DFT results

CeCuSbF (P4/nmm) by HSE06 → computed Eg 0.00 eV
Cu1 Mn1 S2 (I-42d, tetragonal) by PBE → formation energy per atom -0.43 eV per atom
Cl1 H2 O2 P1 (P1, triclinic) by r2SCAN+D4 → computed Eg 4.74 eV
B1 Os1 Ta1 (Pmma, orthorhombic) by PBE → calculated density 16.99 g/cm3, E_coh 8.14 eV per atom, density of states at the Fermi level 0.43 per eV per atom
cinnabar-type HgTe, start: r²SCAN by G₀W₀@r2SCAN → minimum direct gap from r²SCAN-based G₀W₀ 1.21 eV, smallest vertical gap minus band gap by single-shot GW on r2SCAN orbitals 0.23 eV; vs measured: HgTe (zincblende, F-43m): band gap 0.0 eV (298 K, zero-gap, direct)
CrVO4 (Cc), start: HSE06 by DFT (HSE06) → HSE06 starting-point band gap for G0W0 2.07 eV
LiCuAs (P4/nmm) by r2SCAN+rVV10 → computed Eg 0.00 eV
CaMgAu2 (P21/m) by r2SCAN → shear modulus 20 GPa, modulus of elasticity 52 GPa
Fe4 Ni5 Si3 (Imm2, orthorhombic) by r2SCAN → volume 11.1 Å³ per atom
WReB4 (Pmma) by r2SCAN → compression modulus 339 GPa
LuCuMgS3 (Cmcm) by r2SCAN → volume 17.8 Å³ per atom
O2 Te1 (P21/c, monoclinic) by r2SCAN → formation energy per atom -1.05 eV per atom; vs measured: O2 Te1 (P41212): formation enthalpy -322.4 kJ/mol (298 K)
Au1 Ge1 Na2 (P63/mmc, hexagonal) by r2SCAN → total magnetic moment per atom 0.00 μB per atom
RuOs2B2 (I4/mmm) by r2SCAN → total magnetic moment per atom 0.00 μB per atom
Au1 Cl1 (I41/amd, tetragonal) by HSE06 → computed Eg 3.26 eV
Al1 O3 Sb1 (R3m, rhombohedral) by r2SCAN+rVV10 → volume 11.3 Å³ per atom
B2 Li8 O7 (C2/c, monoclinic) by HSE06 → computed lowest direct bandgap 6.25 eV
Cl1 Cs3 O1 (R-3, rhombohedral) by HSE06 → computed lowest direct bandgap 2.45 eV
Cl3 I3 La1 Y1 (P-6, hexagonal) by r2SCANh → computed Eg 3.58 eV
Mg1 P2 Pd4 (Cmmm, orthorhombic) by HSE06 → computed Eg 0.00 eV
CsCrBrCl2 (P4/mbm) by r2SCAN+U+rVV10 fit to orders, mean field → mean-field Curie temperature from energy mapping 319 K
Li2HgSb (P4/nmm) by r2SCAN → volume 20.6 Å³ per atom
Al2 H11 K4 Na2 (P4mm, tetragonal) by HSE06 → computed lowest direct bandgap 2.12 eV
Cu1 Ge2 Rb1 S5 (P2221, orthorhombic) by r2SCAN+rVV10 → computed Eg 1.76 eV
Ca2 Cr1 O6 Re1 (R-3, rhombohedral) by r2SCAN+rVV10 → calculated density 6.18 g/cm3, E_coh 5.96 eV per atom, density of states at the Fermi level 0.346 per eV per atom
Mn1 Nb1 Ni2 Sb2 (P-4m2, tetragonal) by r2SCAN → volume 17.7 Å³ per atom
Pb2OF2 (P42/nmc) by r2SCAN → calculated density 8.08 g/cm3, ΔE vs. competing phases -12 meV atom⁻¹, E_coh 4.09 eV per atom; vs measured: density 8.16 g/cm³ (single crystal, measured density)
RbMgP (P4/nmm) by r2SCAN → calculated density 2.91 g/cm3, E_coh 2.73 eV per atom
Ba1 Ca4 Sr2 (I4/mmm, tetragonal) by r2SCAN → calculated density 2.24 g/cm3, E_coh 1.97 eV per atom
Cu1 Ga5 S4 (I-4, tetragonal) by r2SCAN → formation energy per atom -0.55 eV per atom
Cr1 La3 N5 (I4/mcm, tetragonal) by r2SCAN → calculated density 6.74 g/cm3, ΔE vs. competing phases -11 meV atom⁻¹, E_coh 5.76 eV per atom
monoclinic NiCo2Se4 by r2SCAN → volume 16.7 Å³ per atom